Within PBEsol + Landauer transport, the Σ27 (552)[1-10] symmetric tilt grain boundary in bcc Ta (remark: the same calculation in r2SCAN missed its lab check; may depend on the cell's size) is found to have an AR of 0.804 fΩ m², a R̄ of 58.6 % and an area-normalized Landauer conductance of 0.7288 ×10¹⁵ S/m².